SiF2 adsorbed on Ir(211); rev-vdW-DF2; shortest bond from adsorbate Si to surface Ir: 2.37 Å; F-Si bond length within the adsorbate: 1.60 Å
SiCl3 adsorbed on Si-terminated IrSi(011) (axes b < a < c); rev-vdW-DF2 (remark: some starts fell apart, so it may be short-lived); shortest bond from adsorbate Si to surface Ir: 2.28 Å; shortest bond from adsorbate Cl to surface Si: 2.39 Å; longest Cl-Si bond length within the adsorbate: 2.29 Å